Calculated properties

## AgIn (#191), Au-on-Ag substitution, 1 in 18
DFT (r2SCAN) results
DOS near EF (about ±0.4 eV): 0.340 states/eV per atom

## GaGeMn (#129), Re-on-Ga substitution, 1 in 8
DFT (r2SCAN) results
DOS near EF (about ±0.4 eV): 0.412 states/eV per atom
spin polarisation near the Fermi level: -13.03 %
cell spin magnetic moment: 24.83 μ_B
max. atomic spin moment ms: 3.390 μ_B

## YPt6Ga (P4/mmm), Cu substituting for Pt (next to 2 Ga, 8 Pt and 2 Y), 1 in 24
HISS results
DOS near EF (about ±0.4 eV): 0.372 states/eV per atom

## Co8RhTa3 (#10), vanadium-on-Ta substitution (next to 12 Co), 1 in 6
hybrid DFT (HSE06) results
DOS near EF (about ±0.4 eV): 0.364 states/eV per atom

## B2 CoAl (Pm-3m), Cr substituting for Co, 1 in 16
DFT-PBEsol results
DOS near EF (about ±0.4 eV): 0.532 states/eV per atom
spin polarisation near the Fermi level: -11.53 %
cell spin magnetic moment: 2.517 μ_B
max. atomic spin moment ms: 2.311 μ_B

## CSi4 (#12), neutral Si-site vacancy (site 2 of 4), 30-atom cell
GFN1-xTB (tight binding) results
DOS near EF (about ±0.4 eV): 0.322 states/eV per atom

## Sc6IrAg5 (C2/m), neutral Sc-on-Ag antisite (site 2 of 3), 36-atom cell
DFT (r2SCAN) results
DOS near EF (about ±0.4 eV): 0.834 states/eV per atom

## AgCsNpS3 (#63), neutral Ag-site vacancy, 36-atom cell
DFT (r2SCAN) results
DOS near EF (about ±0.4 eV): 0.355 states/eV per atom
spin polarisation near the Fermi level: 83.42 %
cell spin magnetic moment: 17 μ_B
max. atomic spin moment ms: 2.970 μ_B